Calculated properties

* reaction Ti(CH3CH(CH3)O)4* → Ti(CH3CH(CH3)O)3(CH3C(CH3)O)* + H* on Al-terminated γ-TiAl(110): RPBE//rev-vdW-DF2 (remark: this method puts whole depositions too far uphill) reaction energy (each species adsorbed separately) 0.48 eV
* decomposition of adsorbed CH2C to adsorbed CH2 and adsorbed atomic carbon on the Rh(111) surface: harmonic transition-state theory on rev-vdW-DF2 (remark: this method missed its lab check on barriers) log10 of the forward rate constant in s⁻¹ (200 °C) -2.9, log10 of the forward rate constant in s⁻¹ (300 °C) -0.1, log10 of the forward rate constant in s⁻¹ (400 °C) 1.9, log10 of the backward rate constant in s⁻¹ (300 °C, per site at unit coverages) 3.0
* gaseous GeH2Ph, name: dihydrido(phenyl)germanium: ωB97M-V//ωB97X-D3(BJ) Ge 4p share of the extra electron's orbital in the relaxed anion 62 %, Ge 4s share of the extra electron's orbital in the relaxed anion 17 %, C 2p share of the extra electron's orbital in the relaxed anion 11 %, H 1s share of the extra electron's orbital in the relaxed anion 8 %, root-mean-square radius of the extra electron's orbital in the relaxed anion 2.0 Å
* gas-phase reaction HCl + SiH(OSiH3)3 → H2 + SiCl(OSiH3)3, second reactant: a molecular model of a hydride; surface modeled: silica: r²SCAN-D4//ωB97X-D3(BJ) (remark: not checked against measurements) activation enthalpy at 298 K (from separated reactants, singlet path) 111.6 kJ/mol
* the reaction Co(iPr-amd)* → Co* + iPr-amd* on Co(0001), iPr-amd: N,N'-diisopropylacetamidinate: r²SCAN+rVV10//rev-vdW-DF2 (remark: this method puts whole depositions too far uphill) reaction energy (each species adsorbed separately) 0.10 eV
* zinc-blende SiGe (F-43m), P on Si's site next to interstitial H, an ordered alloy, in its lowest form at each charge: hybrid DFT (HSE06) (remark: not checked against measurements) relaxation volume (charge 0) 1.4 Å³, slope of the formation energy with tensile biaxial strain in the (001) plane (charge 0) -10 meV/%, slope of the formation energy with tensile strain under uniaxial stress along [110] (charge 0, minimum over orientations) -14 meV/%, slope of the formation energy with tensile strain under uniaxial stress along [110] (charge 0, maximum over orientations) 5 meV/%
* bare tetragonal SrTiO3(001), SrO-ended, etch step *OH + *OH → *O + H2O(g) (H2O forming from OH and a neighbouring OH; once the site has reacted with 2 HBr), 1.21 nm² cell: rev-vdW-DF2//r²SCAN+rVV10 (remark: not checked against measurements; the initial surface may have a lower form) reaction energy (to the separated products) 1.37 eV
* amorphous Ga2O3, H atom (neighbours Ga at 1.62 Å (which has 4 O), Ga at 2.13 Å (3 O); nearest O at 2.60 and 2.74 Å) at an O vacancy holding one H (charge 0; as H on metal; the missing O was bonded to 3 Ga; nearest metals Ga at 1.8 Å, Ga at 2.0 Å, Ga at 2.2 Å, Ga at 3.2 Å and Ga at 3.3 Å): DFT (r2SCAN) (remark: a learned potential made the glass; this form is never the stable one in HSE06) net s spin on the atom (in its PAW sphere) 0.010 electrons
* ZnGaInO4 (P2/m, No. 10), substitutional technetium on the gallium site, no cation disorder, net spin moment per supercell 2 μB in charge state +2 and 3 μB in charge state +1: HSE06 + one-dimensional multiphonon theory (remark: such values missed their lab check badly, and real capture can be far faster) direct multiphonon capture cross-section at 300 K (hole capture at charge +1) 8.8e-21 cm², direct multiphonon capture cross-section at 150 K (hole capture at charge +1) 2.9e-22 cm², direct multiphonon capture cross-section at 450 K (hole capture at charge +1) 5.6e-20 cm², direct multiphonon capture coefficient at 300 K (hole capture at charge +1) 7.2e-14 cm³/s, activation energy of the capture cross-section near 300 K (hole capture at charge +1) 0.12 eV
* CaF2-type NiSi2, Ge–vacancy pair moving on the Si sublattice, path: the lowest for long-range travel: DFT-PBEsol (remark: not checked against measurements) migration barrier at a hydrostatic volume change of -1.5% 1.320 eV, migration barrier at a hydrostatic volume change of +1.5% 1.247 eV, migration barrier at -2% biaxial strain in the (001) plane in the most favourable orientation 1.272 eV, migration barrier at +2% biaxial strain in the (001) plane in the most favourable orientation 1.227 eV, migration barrier at -1% strain under uniaxial stress along [100] in the most favourable orientation 1.286 eV, migration barrier at +1% strain under uniaxial stress along [100] in the most favourable orientation 1.272 eV
* aqueous [Ta(H3SiO4)2(OH)3(H2O)], octahedral, singlet, ligand bound by 2 O, protonated at O ×6; ligand, in any protonation state: silicate: B3LYP-D4/C-PCM with 12 explicit outer waters mean bond length from Ta to the ligand's O 1.966 Å, mean bond length from Ta to hydroxide 1.965 Å, mean bond length from Ta to water 2.294 Å, number of hydrogen bonds donated to the outer waters 7, number of hydrogen bonds accepted from the outer waters 7
* gas-phase dissociative ionization e⁻ + BCl3(NHMe2) → BCl3 + HNMe2⁺ + 2 e⁻: PBE0-D3(BJ)//ωB97X-D3(BJ) (remark: not checked against measurements) thermochemical threshold energy at 0 K 9.40 eV
* reaction Ti(CH3CH(CH3)O)4(NH2)* → Ti(CH3CH(CH3)O)4* + NH2* on N/Ti-terminated TiN(100): optB88-vdW//rev-vdW-DF2 (remark: this method puts whole depositions too far uphill) reaction energy (each species adsorbed separately) 0.37 eV
* the aqueous cleavage of the Si-O bond of SiF3-OH by OH⁻, 3 further explicit waters, etchant at 1 mol/L, associative path: r²SCAN-D4/SMD//B3LYP-D4 (remark: this method missed its lab check; the change with temperature is unreliable) log10 of the Eyring rate per bond in s⁻¹ (80 °C, 1 mol/L of etchant) 4.6
* reactant complex (RC) for MoCl5 + C6H5OH → Mo(OC6H5)Cl4 + HCl in the gas phase, doublet; second reactant: a molecular model of a phenolic hydroxyl; surface modeled: an oxidised carbon mask, or a resist: ωB97M-V//ωB97X-D3(BJ) (remark: not checked against measurements) enthalpy at 298 K relative to the separated reactants -53.5 kJ/mol
* a-Si2N2O, reaction Si-O + HF → Si-F + H-O of one molecule with one Si-O bond, single typical site: bond length 1.64 Å, Si under attack with 1 O and 3 N neighbors, departing O with 2 Si neighbors and a bond angle of 114°: r²SCAN+rVV10 (remark: this method missed its lab check on reaction energies; a learned potential made the glass; the attacked bond doesn't fully break) reaction energy (from the free gas and the empty glass, negative if favourable) 1.21 eV
* hexagonal ZnO (P63mc) with B substituting for 2.78% of the Zn atoms (1.2×10²¹ cm⁻³), neutral dopants arranged periodically, fixed undoped r2SCAN cell, without spin-orbit interaction: HSE06 on r²SCAN geometries (remark: this method missed its lab check) calculated change in the band gap on doping (between the host-like band edges) -0.168 eV
* Cl-loss channel forming Se(SiH3)⁻ in DEA to gaseous Se(SiH3)Cl: ωB97M-V//ωB97X-D3(BJ) (remark: not checked against measurements) thermochemical threshold energy at 0 K -0.06 eV
* reaction between adsorbed CH and one oxygen adatom giving adsorbed OH and a carbon adatom on the (10-11) face of ruthenium: r²SCAN+rVV10//rev-vdW-DF2 (remark: not checked against measurements) reaction energy (each species adsorbed separately) 0.38 eV
* Ir(111)-(2×2) with 0.25 ML of O in fcc sites, Si atom (in SiH; bonded to H, and to O and 2 Ir of the surface) of reacted SiH2 (split into SiH (on Ir and O) and H (on Ir)), adsorbed at an areal density of 0.98/nm²: r²SCAN ΔSCF on r²SCAN+rVV10 geometries (remark: its lab check passed, but had no case like this; other products may be lower) core-level Si 2p3/2 binding energy (from the Fermi level, calibrated to one measured line) 99.76 eV
* rutile O2Ti, Sr substituting for Ti (SrTi): DD-RSH-CAM distance from the Sr atom to its nearest neighbour, O (charge 0) 2.21 Å, displacement of the Sr atom from the lattice site (charge 0) 0.48 Å, distance from the Sr atom to its nearest neighbour, O (charge -1) 2.25 Å, displacement of the Sr atom from the lattice site (charge -1) 0.29 Å, distance from the Sr atom to its nearest neighbour, O (charge -2) 2.26 Å, displacement of the Sr atom from the lattice site (charge -2) 0.15 Å
* α-GaN, Re substituting for Ga (ReGa), μ_tot(q = +2) = 2 μB, μ_tot(q = +1) = 1 μB: HISS + one-dimensional multiphonon theory with HSE06 coupling (remark: from an extrapolated curve; other routes probably dominate; depends on where the coupling is taken; such values missed their lab check badly, and real capture can be far faster) direct multiphonon capture cross-section at 300 K (electron capture at charge +2) 3.4e-20 cm²
* rocksalt-structured Ga0.75Sc0.25N with substitutional Lu at a cation fraction of 8.33%, stress-free, Ga32Sc12Lu4N48 SQS supercell, one configuration: HSE06 on r²SCAN+rVV10 geometries (remark: not checked against measurements) highest filled level relative to the wurtzite phase's (aligned at the anions) 0.59 eV, lowest empty level relative to the wurtzite phase's (aligned at the anions) -0.53 eV
* single interstitial Na atom in a-Al3O3N, charge: +1, configurational average over supercells: DFT (r2SCAN) (remark: a learned potential made the glass) Bader charge of Na (at the transition state of migration) 0.84 e, net spin moment (at the transition state of migration) 0 μB, distance from Na to its nearest atom (at the transition state of migration) 2.09 Å, strain energy of the glass (at the transition state of migration) 2.31 eV